First-principles data

We ran DFT-r2SCAN on Ti3NbCo4Cu2 (space group Amm2) (remark: doubtful: the cell and its end members may not have kept one structure) and found that its mixing energy relative to Ti2Co2Cu and Nb2Co2Cu in the P4/mbm structure is 1.784 meV atom⁻¹.